DFT results

| Compound | Symmetry | System | Functional | Mean atomic volume [A^3/atom] |
|---|---|---|---|---|
| Sn2PbSeTe2 | P21/m | - | DFT (PBE) | 32 |
| BePtSe₃ | Cmcm, #63 | at a pressure of 4 GPa | r2SCAN+rVV10 | 20 |
| Cd₅HgS₃Te₃ | P3m1, #156 | -1% equibiaxial strain in (112̄0) | DFT (PBE) | 31 |
| AuCoSn₄ | C2/m, #12 | - | rev-vdW-DF2 | 22 |